First-principles data

According to rev-vdW-DF2, MoOBr3 adsorbed on Si-terminated tetragonal MoSi2(112) (remark: some starts fell apart, so it may be short-lived) has a Mo–O bond length in the adsorbate of 2.35 Å.